| crystal | symmetry | case | method | maximum first-shell bond length around barium [Å] | average strain perpendicular to the loading direction [%] |
|---|---|---|---|---|---|
| Ba2TiSnO6 | Amm2 | -1% uniaxial strain along [001] | r2SCAN meta-GGA | 2.944 | 0.184 |
| orthorhombic Ba2ZrTiO6 | Pmm2 | +1.5% uniaxial deformation along [001] | r2SCAN meta-GGA | 3.040 | -0.315 |